First-principles data

Formula, Case, Functional, Remark, Result
bare TiN(100), "surface Ti atom (bonded to 5 N, and to N of the adsorbate; 0.1 Å below the adsorbate-free surface's top heavy atom) beside intact adsorbed NH3, coverage 0.86 per nm²", RPBE ΔSCF on r²SCAN+rVV10 geometries, "its lab check passed, but had no case like this", Ti 2p3/2 chemical shift referenced to the substrate's own Ti 2p3/2 line 0.12 eV
bare (001) surface of C54-TiSi₂, "surface Ti atom (bonded to 7 Si, and to O of the adsorbate; 0.1 Å below the adsorbate-free surface's top heavy atom) beside reacted O3 (split into 3 × O (on Si and Ti)), adsorbed at a surface density of 0.64 × 10¹⁴ per cm²", r²SCAN ΔSCF on r²SCAN+rVV10 geometries, "its lab check passed, but had no case like this; the thin slab distorts; the surface is metastable, as it has a lower form; other products may be lower", "Ti 2p3/2 chemical shift referenced to the substrate's own Ti 2p3/2 line 0.37 eV; Ti 2p3/2 CLS in the initial-state approximation, relative to the substrate peak 0.66 eV; final-state (screening) contribution to the Ti 2p3/2 binding energy shift from the substrate line -0.29 eV"
OH-terminated anatase TiO₂(001) (4.7 terminal OH nm⁻²), surface Ti atom (bonded to 5 O; 1.7 Å below the surface's top heavy atom; one of 9 alike), PBEsol ΔSCF on r²SCAN+rVV10 geometries, the real surface's full reconstruction is left out; less sure for a transition metal in a compound, Ti 2p3/2 chemical shift referenced to the substrate's own Ti 2p3/2 line -0.24 eV
clean Cu(111) surface, "Ti atom (bonded to 4 Br, and to 3 Cu of the surface) of intact adsorbed TiBr4, adsorbed at a surface density of 1.14 × 10¹⁴ per cm²", PBEsol ΔSCF on r²SCAN+rVV10 geometries, not checked against measurements; less sure for a transition metal in a compound, "ΔEB(Ti 2p3/2) relative to Ti bound to 4 Br in TiBr₄(g), with the adsorbate-free work function φ added to the Fermi-referenced EB -4.04 eV"
β-Si3N4(0001) with 6.0 NH2 and 6.0 NH per nm², "Ti atom (in C9H21O3Ti; bonded to 3 O, and to N of the surface) of the adsorbed product of the step N-H* + Ti(OiPr)4 → N-Ti(OiPr)3* + iPrOH, coverage 0.67 per nm²", PBEsol ΔSCF on r²SCAN+rVV10 geometries, "not checked against measurements; the product may have lower forms; less sure, as electrons probably drifted into a level that the hole pulls down; less sure for a transition metal in a compound", core-level Ti 2p3/2 binding-energy shift (relative to Ti bonded to 4 O in gaseous Ti(OiPr)4) -1.42 eV
gaseous bis(cyclopentadienyl)dimethyltitanium (TiCp2Me2), "Ti atom (bonded to 12 C), free molecule", PBEsol ΔSCF on r²SCAN+rVV10 geometries, less sure for a transition metal in a compound, titanium 2p3/2 core-electron binding energy shift (ΔCEBE) from Ti bonded to 4 Cl in gaseous TiCl₄ -3.56 eV
amorphous Al2O3 with 7.2 F per nm², "Ti atom (bonded to 4 Cl, and to O of the surface) of intact adsorbed TiCl4, coverage 0.90 per nm²", PBEsol ΔSCF on r²SCAN+rVV10 geometries, "not checked against measurements; one small patch, and a learned potential made the glass; the surface is metastable, as it has a lower form; partly dissociated, with a bond stretched by over 18%; a bond of the surface opens; less sure, as electrons probably drifted into a level that the hole pulls down; less sure for a transition metal in a compound", titanium 2p3/2 core-electron binding energy shift (ΔCEBE) from Ti bonded to 4 Cl in gaseous TiCl₄ -0.74 eV
bare NiAl(110), "Ti atom (bonded to 4 Br, and to Ni of the surface) of intact adsorbed TiBr4, coverage 1.08 per nm²", r²SCAN ΔSCF on r²SCAN+rVV10 geometries, not checked against measurements; less sure for a transition metal in a compound, "ΔEB(Ti 2p3/2) relative to Ti bound to 4 Br in TiBr₄(g), with the adsorbate-free work function φ added to the Fermi-referenced EB -4.30 eV; initial-state Ti 2p3/2 binding energy shift (vs. Ti bound to 4 Br in gaseous TiBr₄, work function of the adsorbate-free surface added) -0.89 eV; screening contribution ΔE_scr to the Ti 2p3/2 XPS shift from Ti with 4 Br nearest neighbours in TiBr₄ vapour, after adding the surface's pre-adsorption work function -3.41 eV"
clean Ru(0001) surface, "Ti atom (in C4H12N2Ti; bonded to 2 N, and to 4 Ru of the surface) of the adsorbed product of the step Ti(NMe2)3* → Ti(NMe2)2* + NMe2* (earlier: Ti(NMe2)4 dissociates at its bond to NMe2), adsorbed at a surface density of 0.99 × 10¹⁴ per cm²", PBEsol ΔSCF on r²SCAN+rVV10 geometries, not checked against measurements; the product may have lower forms; less sure for a transition metal in a compound, "core-level Ti 2p3/2 binding-energy shift (relative to Ti bonded to 4 N in gaseous Ti(NMe2)4, after adding the adsorbate-free surface's work function) -0.94 eV"